Computed values

compound & space group & case & method & result \\
\hline
single Pb adatom on a free-standing pristine GaSe monolayer & - & at its adsorption site & r2SCAN+rVV10 & electrons lost by Pb according to Bader charge analysis 0.14 e; μ_Pb (Hirshfeld) 1.50 μB; total spin moment M_tot 2 μB; nearest-neighbor Pb–Se distance 2.85 angstrom \\
Ru & P6_3/mmc & Pb substituting for Ru at the (10-12) coherent twin boundary & DFT (r2SCAN) & net Bader charge on Pb at the tighter of the fault-plane sites 0.30 e; Pb nearest-neighbor distance, tighter site in the fault plane 2.631 angstrom; net atomic charge of Pb from Bader analysis, far from the fault 0.33 e; Pb nearest-neighbour distance far from the fault plane 2.738 angstrom; V_rel (far from the fault) 8.1 Å³ \\
one Pb atom on substrate-free monolayer 1H-MoS2 with a Mo-centred vacancy including three of its first-shell S atoms (cut from the top face) & - & landing site for approach from below & r2SCAN+rVV10 & electrons lost by Pb according to Bader charge analysis 0.73 e; μ_Pb (Hirshfeld) 0.00 μB; total spin moment M_tot 0 μB; nearest-neighbor Pb–S distance 2.82 angstrom; nearest-neighbor Pb–Mo distance 3.20 angstrom \\
Ir & Fm-3m & Pb_Ir at the ISF on the (111) plane & DFT (r2SCAN) & Bader charge on Pb at the site closest to the fault plane 0.82 e; dNN(Pb), site closest to fault plane 2.786 angstrom; net atomic charge of Pb from Bader analysis, far from the fault 0.82 e; Pb nearest-neighbour distance far from the fault plane 2.778 angstrom; V_rel (far from the fault) 7.5 Å³ \\
SiC & P6_3mc & lead occupying the silicon site at a single Shockley fault with (3,1) stacking on the (0001) plane, polytype 4H, Zhdanov numbers along the outward normal of the Si face, net charge 0 & r2SCAN (VASP) & Bader charge on Pb at the site closest to the fault plane 1.1 e; minimum Pb–C separation for the site nearest the fault plane 2.146 angstrom; Pb off-site displacement (site nearest the fault plane) 0.00 angstrom; net atomic charge of Pb from Bader analysis, far from the fault 1.1 e; shortest nearest-neighbour distance d(Pb–C) at a site remote from the fault 2.149 angstrom; off-center displacement of Pb far from the fault 0.00 angstrom \\
W & Im-3m & Pb substituting for W at the (112) coherent twin boundary & DFT (r2SCAN) & Bader charge on Pb at the site closest to the fault plane -0.25 e; dNN(Pb), site closest to fault plane 2.831 angstrom; net atomic charge of Pb from Bader analysis, far from the fault -0.26 e; Pb nearest-neighbour distance far from the fault plane 2.828 angstrom; V_rel (far from the fault) 5.8 Å³ \\
Cu & Fm-3m & Pb on Cu's site at the top of the slip by 1/2[1-10] on (110) & DFT (r2SCAN) & Bader charge on Pb at the site closest to the fault plane 0.18 e; dNN(Pb), site closest to fault plane 2.498 angstrom; net atomic charge of Pb from Bader analysis, far from the fault 0.12 e; Pb nearest-neighbour distance far from the fault plane 2.64 angstrom; V_rel (far from the fault) 14.1 Å³ \\
Pt & Fm-3m & Pb on Pt's site at the coherent twin boundary on (111) & DFT (r2SCAN) & Bader charge on Pb at the site closest to the fault plane 0.95 e; dNN(Pb), site closest to fault plane 2.828 angstrom; net atomic charge of Pb from Bader analysis, far from the fault 0.97 e; Pb nearest-neighbour distance far from the fault plane 2.819 angstrom; V_rel (far from the fault) 6.8 Å³ \\
Si & Fd-3m & Pb substituting for Si at the (111) coherent twin boundary, charge state 0 & r2SCAN (VASP) & Bader charge on Pb at the site closest to the fault plane -0.2 e; minimum Pb–Si separation for the site nearest the fault plane 2.578 angstrom; Pb off-site displacement (site nearest the fault plane) 0.01 angstrom; net atomic charge of Pb from Bader analysis, far from the fault -0.2 e; shortest nearest-neighbour distance d(Pb–Si) at a site remote from the fault 2.575 angstrom; off-center displacement of Pb far from the fault 0.00 angstrom \\
PbS & Fm-3m & - & DFT (r2SCAN) & Bader charge of Pb (on the site beside 6 S) 1.06 e; Bader charge of S (on the site beside 6 Pb) -1.06 e \\
one Pb atom on suspended graphene with a tetravacancy of one C and its three nearest neighbours, mono-H-terminated at all 6 rim atoms & - & at its adsorption site & r2SCAN+rVV10 & electrons lost by Pb according to Bader charge analysis 0.91 e; μ_Pb (Hirshfeld) 0.00 μB; total spin moment M_tot 0 μB; nearest-neighbor Pb–C distance 2.41 angstrom \\